## Li18Cd11In2Sn9S39 (space group P1)
r2SCAN meta-GGA results
G: 15 GPa
E: 40 GPa

## calcium metavanadate (space group C2/m)
r2SCAN meta-GGA results
magnetic moment per atom: 0.00 Bohr magnetons per atom

## monocalcium aluminate (space group P2_1/m), hydrogen interstitial defect (H_{i})
derived from HSE06, and from the study of a defect (r²SCAN, against HSE06's band edges) results
formation energy of H⁺ with the Fermi level at the H donor level: 2.40 eV

## ScV3O9 (space group C2/c)
r2SCAN meta-GGA results
ΔE_f: -2.79 eV per atom